Calculated properties

Compound  Symmetry  Case  Method  Remark  Result
ReSTe  F-43m  (001) surface, 15.3 Å film  DFT-LDA  -  work function 4.98 eV
PtAgCu2  Pmm2  (110) surface, 6.6 Å film  DFT (PBEsol)  doubtful  density of states within about 0.2 eV of the Fermi energy 0.382 states/eV per atom
NbTi3Zr2  P-6m2  -  optB88-vdW  doubtful: it includes the strain energy of another functional's geometry  mixing energy relative to ZrTi2 and ZrNb2 in the P-6m2 structure 14.57 meV/atom
GeSi  Pmma  (100) facet, 9.8 Å thick hydrogen-passivated film  DFT (PBEsol)  -  E_surf with the bulk solid and H2 molecules as reference states 0.261 J/m2
Ge2Si  F222  neutral Ge vacancy (next to 4 Si), biaxial ε∥ = -1% in (110) ({100} in cubic indices), 30 atoms/cell  DFT (PBEsol)  -  average outward movement of the atoms coordinating the defect site -0.459 Å; largest displacement of a host atom 0.506 Å
PbSSnTe  R3m  -  DFT (PBE)  doubtful  lowest optical phonon frequency at Γ (imaginary shown as negative) 25.95 cm^-1
RuCuAl2  P4/mmm  -  PET-OMat-S (machine-learned potential)  -  V/N 13.4 Å3/atom
TaNbSe8  P422  (110) surface, 8.3 Å film  DFT-LDA  -  work function 4.17 eV